monoclinic KTl₂PaI₈ (P2/m, #10) by r²SCAN+rVV10 => nearest neighbours (Pa–I) 2.93 Å, nearest neighbours (Tl–I) 3.21 Å, nearest neighbours (K–I) 3.38 Å
SrFeCoP2 (I-4m2) by r2SCAN => bulk modulus 104 GPa
monoclinic C₈H₁₃N₂O₅P (Pc, #7) by r²SCAN+rVV10 => shear modulus 7.3 GPa, Young's modulus 19.0 GPa, Poisson ratio 0.31, density 1.62 g/cm³, hydrostatic bulk modulus 16.1 GPa, universal anisotropy index 2.2
orthorhombic Nb₂Rh₅Al (Pbam, #55) by r2SCAN => shear modulus 111 GPa, Young's modulus 290 GPa, Poisson ratio 0.30, density 10.4 g/cm³, hydrostatic bulk modulus 247 GPa, universal anisotropy index 0.26